First-principles data

Cu3ScSe3 (No. 148), temperature: 300, bands: hse06, carriers: electrons, doping: 19 | phonons at Γ and the response to a field (r²SCAN+rVV10) | DC dielectric constant specified in the AMSET settings: 21.0 | effective energy of the polar optical phonons: 29 meV
BaNi3O6 (No. 12) | r²SCAN | G: 50 GPa | Young's modulus E: 131 GPa
SrMo2O7 (No. 14), temperature: 300 | Boltzmann equation in r²SCAN | mean phonon thermal conductivity at 300 K calculated with the r2SCAN functional: 0.77 W/(m·K) | lowest principal lattice thermal conductivity at 300 K from the phonon Boltzmann equation with r2SCAN force constants: 0.63 W/(m·K) | anisotropy factor κ_lat(max)/κ_lat(min) at T = 300 K from the BTE with the r2SCAN meta-GGA: 1.45 | mean relative phonon linewidth at 300 K (BTE, r2SCAN): 6.99 % | off-diagonal share of the lattice thermal conductivity at 300 K from r2SCAN Boltzmann transport: 54.14 %
ZnGe4P2 (I41/amd) | r²SCAN+rVV10 | B0: 80 GPa
KCa3Nb4O12 (No. 204) | r²SCAN | minimum plasma energy over polarizations: 4.18 eV | ratio of the two largest principal plasma energies (smaller/larger): 1 | solar absorptivity of a planar surface: 45 % | daylight transmittance at a film thickness of 10 nm: 98 % | localized surface plasmon resonance quality factor −ε1/ε2 at 633 nm: 0.32 | reflectance R at λ = 633 nm: 33 %
WO3 (No. 27) | HSEsol | calculated minimum direct energy gap: 3.08 eV | crystallographic density Dx: 6.36 g cm⁻³ | energy relative to the most stable decomposition products: 32 meV/atom; vs measured: WO3 (P21/c): smallest direct gap = 3.5 eV (direct optical gap, photoelectrochemical), density = 7.16 g/cm³ (specific gravity)
MgSb2Te4 (No. 166) | r²SCAN's bands fitted to HSE06's (with spin-orbit coupling) | Eg of the adopted band structure in HSE06 with spin-orbit interaction: 0.24 eV
AgTe2 (P-3m1) | r²SCAN+rVV10 | atomic volume: 26.2 Å^3/atom
HfTa3Nb4 (No. 229) | r²SCAN with the coupling to phonons | linear specific heat coefficient at the r2SCAN level: 67.81 mJ/(mol K²)
AlN (F-43m) | r²SCAN+rVV10 | B0: 212 GPa; vs measured: AlN (P63mc): bulk modulus = 201 GPa (ceramic, hot pressed, 1% porosity)
Zn2AsP (P212121) | r²SCAN+rVV10 | total magnetic moment per atom: 0.00 Bohr magnetons per atom
Sc4TiNb4N2 (No. 139) | r²SCAN | formation energy from the elements: -0.72 eV/atom